| crystal | symmetry | method | enthalpy of formation [eV per atom] |
|---|---|---|---|
| CSi7 | P3m1, #156 | DFT-PBEsol | 0.24 |